crystal, symmetry, case, functional, remark, result, experiment
Ta2Si, "I4/mcm, no. 140", +1.2% [100] uniaxial strain, rSCAN, -, volume per atom 16.1 Å^3/atom, -
TiV, "P2_1/m, no. 11", -, PBEsol, without LO-TO splitting, highest Γ-point phonon frequency 241 cm⁻¹, -
La2PtCuGe2, "P-6m2, no. 187", -, PBEsol, -, volume per atom 21.9 Å^3/atom, -
Na2HgTe2, "I4/mmm, no. 139", -, N12, -, electron effective mass 0.24 m₀, -
ordered Cd0.75Zn0.25Se0.75Te0.25, "P3m1, no. 156", -, Stillinger-Weber (force field), -, GH 28.82 GPa; E_Hill 73.40 GPa; elastic stiffness constant C11 92.00 GPa; elastic stiffness constant C12 34.97 GPa; elastic stiffness constant C13 32.61 GPa; elastic stiffness constant C33 101.6 GPa, -
Ag2GeSSe2, "Cmc2_1, no. 36", -, PBEsol, -, incompressibility 54 GPa, -
Ga3NPAs, P3m1, at 5 GPa, PBEsol, doubtful, electron-phonon resistivity at 300 K 75.6 micro-ohm cm, -
WC-type ZrS, P-6m2, -1% biaxial strain in the (10-10) plane, PBEsol, -, frequency of the lowest Γ-point optical mode (negative values denote imaginary frequencies) 328.7 cm⁻¹, -
ordered Ag2ZnIn0.5Ga0.5, "Cmmm, no. 65", +1.5% [001] uniaxial strain, PET-MAD-S 1.6 (machine-learned potential), without LO-TO splitting, highest Γ-point phonon frequency 168 cm⁻¹, -
V6RhSi, "Pm-3, no. 200", -, PBEsol, -, volume per atom 12.9 Å^3/atom, -
MgBi2O6, P42/mnm, -, HSE06, -, calculated direct band gap 1.211 eV, band gap 1.61 eV (trirutile)
MgGaAlSeSTe2, "P1, no. 1", ε_biax = +1.5% in the (010) plane, HSE06, -, calculated bandgap 2.59 eV, -
Heusler NbRu2Al, -, -0.8% [001] uniaxial strain, HSE06, -, frequency of the lowest Γ-point optical mode (negative values denote imaginary frequencies) 211.7 cm⁻¹, -
MgRh3B, "P6_3/mmc, no. 194", -, PBEsol, -, elastic stiffness constant C33 245.4 GPa; elastic stiffness constant C44 50.78 GPa; Poisson's ratio (Hill) 0.342; aggregate compressional wave velocity VP 5.603 km s⁻¹; aggregate shear-wave velocity VS 2.744 km s⁻¹; elastic Debye temperature θD 389.7 K, -
Na2CdSnCl6, "R3, no. 146", -, r2SCAN, -, lattice parameter a 6.956 angstrom; c lattice constant 18.79 angstrom; density 3.099 g cm⁻³; average nearest-neighbor distance ⟨dNN⟩ 2.685 angstrom, -
Cd2MnS3, "P6_3mc, no. 186", ε_biax = +3% in the (11-20) plane, HSE06, not the ground state, net spin moment 0.83 μ_B/atom, -